Calculated properties

r2SCAN ΔSCF on r2SCAN+rVV10 geometries run on OH-terminated m-HfO2(-111) (terminal OH: 2.3 nm⁻², bridging OH: 2.3 nm⁻²), F atom (bonded to W; F-W 1.84 Å; one of 2 alike) of intact adsorbed WF6, adsorbed at an areal density of 0.76/nm² (remark: not checked against measurements) finished: core-level F 1s binding-energy shift (relative to F bonded to W in gaseous WF6) = -3.05 eV, initial-state part of the F 1s shift (relative to F bonded to W in gaseous WF6) = -1.60 eV, final-state (screening) part of the F 1s shift (relative to F bonded to W in gaseous WF6) = -1.45 eV
unimolecular rate theory on ωB97M-V//PBE0-D3(BJ) run on gaseous SiBr3Cl, partial pressure 10 Pa in 100 Pa of N2 (remark: this method missed its lab check on main-group rates) finished: log10 of an upper bound on the total one-step unimolecular decomposition rate in s⁻¹ (100 °C) = -34.2, log10 of an upper bound on the total one-step unimolecular decomposition rate in s⁻¹ (200 °C) = -23.8, log10 of an upper bound on the total one-step unimolecular decomposition rate in s⁻¹ (300 °C) = -17.1, log10 of an upper bound on the total one-step unimolecular decomposition rate in s⁻¹ (400 °C) = -12.6
GGA-PBEsol run on rutile TiO2 with 4 Ge for Ti in 8 formula units, one quasi-random cell, stress-free, space group Cm, the ideal rutile cell's axes a ≤ b (remark: not checked against measurements; the cell is polar, so this may be a frozen ferroelectric's response; undoped rutile TiO2 comes out much too soft; includes local shifts around the defects) finished: ionic polarization from formal charges = 5.8 μC/cm²
LDA on r2SCAN+rVV10 geometries run on (010) 180° DW in polar Pca21-phase Hf0.917La0.042Ta0.042O2, tetragonal component conserved, polar layers matched across the boundary, one sample of random alloy disorder on 216 sites (remark: not checked against measurements) finished: mean barrier for the wall to move one step, held flat (with oxygen staying in its cation tetrahedron) = 89 mJ/m²
PBEsol on rescaled r2SCAN geometries run on an extra H atom in amorphous TiSi, in one cell, at the highest saddle of the easiest endless path, with nearby atoms Si 1.70, Ti 1.80, Ti 1.84 Å away, without zero-point energy (remark: not checked against measurements; for H in metallic glasses such barriers are mostly above the measured ones; a learned potential made the glass) finished: activation energy of permeation (per atom, from H2 gas) = 0.41 eV, activation energy of diffusion = 1.04 eV
r2SCAN+rVV10 run on hydroxylated wurtzite ZnO(10-10) surface with 3.0 terminal OH, 3.0 bridging OH and 3.0 adsorbed H2O per nm², band of the symmetric O-H stretch of hydrogen-bonded OH2 bonded to Zn (4 modes per cell), cell area 1.3 nm² (remark: such values missed their lab check in r2SCAN+rVV10) finished: harmonic wavenumber (intensity-weighted mean) = 3031 cm-1, harmonic wavenumber with D in place of H = 2201 cm-1
r2SCAN+rVV10 run on rearranged form of α-cristobalite SiO2(101) with NH2, 1.63 nm² surface cell (remark: the surface is metastable, as it has a lower form) finished: highest occupied level of the slab's upper half (relative to vacuum) = -5.96 eV, lowest unoccupied level of the slab's upper half (relative to vacuum) = -0.47 eV
ωB97M-V//ωB97X-D3(BJ) run on the gas-phase ion-pair formation e⁻ + MoO2(acac)2 → MoO(acac)2⁺ + O⁻ + e⁻, acac: acetylacetonato (remark: not checked against measurements) finished: thermochemical threshold energy at 0 K = 9.22 eV
r2SCAN+rVV10 run on HF adsorbed on bare Ru(0001), coverage 0.99 per nm², intact finished: deformation energy of the surface = 0.01 eV, deformation energy of the adsorbate = 0.01 eV, interaction energy of the deformed adsorbate and surface = -0.34 eV, nonlocal dispersion term of the adsorption energy = -0.11 eV, zero-point energy change on adsorption = 0.03 eV, highest harmonic wavenumber of the adsorbate = 3669 cm-1
HSE06 on r2SCAN geometries run on a-InGaZnO (In:Ga:Zn = 5:1:3), Zn atom (bonded to 4 O and 1 H; to 4 O without the defect; 1.99 Å from the defect) at an O vacancy holding two H (charge 0; as two H on metals; the missing O was bonded to 2 In and 1 Zn; nearest metals In at 2.1 Å, In at 2.1 Å, Zn at 2.2 Å, In at 3.2 Å and Zn at 3.2 Å) (remark: such values missed their lab check; a learned potential made the glass) finished: quadrupole coupling C_Q of ⁶⁷Zn = 17.5 MHz
transition-state theory on HSE06-D3(BJ)//r2SCAN+rVV10 run on (0001) face of beta-Si3N4 carrying 6.0 silicon-hydrogen bonds and 6.0 NH groups per square nanometre, reaction Si-H* + BuSH → Si-SBu* + H2 (BuSH = butanethiol), 1.50 nm² slab cell, gas phase at 10 Pa (remark: r2SCAN+rVV10 missed its lab check on sticking probabilities) finished: Arrhenius activation energy of the reaction from the adsorbed state (250 °C) = 2.02 eV, log10 of the rate constant of the reaction from the adsorbed state in s⁻¹ (250 °C) = -7.8, log10 of the reverse rate constant in s⁻¹ (250 °C) = -11.4, log10 of the reaction probability per collision (250 °C) = -19.0
RPBE//rev-vdW-DF2 run on Langmuir–Hinshelwood reaction between Al(N(CH3)2)3* and RhCl(PF3)2* yielding Al(N(CH3)2)3Cl* and Rh(PF3)2* on the Al/Rh-terminated RhAl(110) slab (remark: this method puts whole depositions too far uphill) finished: reaction energy (each species adsorbed separately) = -0.21 eV
PBEsol + transition-state theory with r2SCAN vibrations run on HfSi2 (space group Cmcm), Hf vacancy (remark: the same calculation in r2SCAN missed its lab check on diffusion in compounds; a lower path may exist) finished: log10 of the defect's own diffusion coefficient in cm²/s at 300 °C (along c) = -47.5
B3LYP-D4/C-PCM run on third transition state in the aqueous oxidation of the Si-Ge bond of SiH2(OH)-Ge(GeH3)3 (a cluster model of SiGe) by H2O2, 3 further explicit waters, etchant at 1 mol/L, multistep oxidation; at this point: Ge-O forms, Si-Ge breaks, O-O breaks and H transfer finished: Si-Ge distance (bond to the leaving group) = 2.522 Å, magnitude of the imaginary frequency = 414 cm-1
DD-r2SCAN run on 4H-SiC, B_C, at a cubic (k) C lattice site, total spin moment 1 μB in the 0 charge state and 0 μB in the -1 charge state finished: transition level above valence band (0/-1) = 0.75 eV, transition level below conduction band (0/-1) = 2.76 eV [measured: SiC (4H, P63mc): defect level above the valence band = 647 meV (for B, acceptor, cubic site, photoluminescence), defect level above the valence band = 285 meV, or 0.285 eV (for B, shallow acceptor)]
optB88-vdW//rev-vdW-DF2 run on AlClF2* → AlClF* + F* on the Al-terminated Al3Ta(110) surface (remark: the same calculation in rev-vdW-DF2 missed its lab check; the top lies below the separated reactants or products) finished: activation barrier from the adsorbed reactant = 0.76 eV, energy of the transition state relative to the gas-phase reactant = -1.69 eV
r2SCAN-D4//ωB97X-D3(BJ) run on the gas-phase insertion GeH4 + SiCl2 → GeH3SiHCl2 finished: reaction enthalpy at 298 K = -163.1 kJ/mol
r2SCAN+rVV10//rev-vdW-DF2 run on C adlayer on the mixed Si/Ti-terminated Ti5Si3(0001) surface, surface cell area 1.44 nm² (remark: not checked against measurements; run without spin, with rev-vdW-DF2's change with spin added; the program warned about an electronic state) finished: mean formation energy per adsorbate (0.7 per nm², against CH4(g) and H2(g)) = -1.35 eV
RPBE on rescaled r2SCAN geometries run on Cu (space group Fm-3m), Cl_Cu + N_i defect complex, 108-atom host supercell, defects separated by 2.69 Å, no host atom adjacent to both, 5 copper atoms next to the nitrogen (remark: not checked against measurements) finished: binding energy (positive if they attract) = 0.040 eV
DFT-LDA run on polar orthorhombic (Pca21) HfO2 with In on 3.12% of the cation sites and Nb on 3.12% of the cation sites, zero pressure, single Hf30InNbO64 SQS realization, uniform (no nucleation or domain walls) switching through the tetragonal phase (remark: the same calculation in r2SCAN+rVV10 missed its lab check; real films switch at far lower fields) finished: intrinsic coercive field from the path's steepest slope (forward) = 18.1 MV/cm, intrinsic coercive field from the path's steepest slope (backward) = 18.2 MV/cm
ωB97M-V//PBE0-D3(BJ) run on gas-phase reaction Rh(Me-amd)(C2H4)2 + NH3 → Rh(NH2)(C2H4)2 + HMe-amd, Me-amd: N,N'-dimethylacetamidinato (remark: not checked against measurements) finished: reaction enthalpy at 298 K = 128.4 kJ/mol, Gibbs energy of reaction at 298 K and 1 bar = 120 kJ/mol, Gibbs energy of reaction at 500 K and 1 bar = 111 kJ/mol, Gibbs energy of reaction at 700 K and 1 bar = 102 kJ/mol
ωB97M-V//ωB97X-D3(BJ) run on In(CH3)3 + Si2H6 → In(SiH3)(CH3)2 + SiH3CH3 (silylation, gas phase) (remark: not checked against measurements) finished: reaction enthalpy at 298 K = -48.2 kJ/mol, Gibbs energy of reaction at 100 °C and 1 bar = -48.3 kJ/mol, Gibbs energy of reaction at 200 °C and 1 bar = -48.1 kJ/mol, Gibbs energy of reaction at 300 °C and 1 bar = -47.8 kJ/mol, Gibbs energy of reaction at 400 °C and 1 bar = -47.4 kJ/mol
r2SCAN+rVV10 run on isolated Ir adatom at an Cu-alloyed A-type step edge on Ir(111) (Cu in alternate edge sites) (remark: the added element's arrangement is assumed) finished: energy at the step's foot relative to the terrace = -1.307 eV
B3LYP-D4/C-PCM with 12 explicit outer waters run on aqueous C4H3O4⁻ ion, singlet, protonated at carboxyl O; ligand, in any protonation state: maleate finished: mean number of hydrogen bonds donated to the outer waters = 1, mean number of hydrogen bonds accepted from the outer waters = 6.3